Calculated properties

1. NaLuO₂ [R-3m]: r2SCAN cell volume per atom 13.1 Å3/atom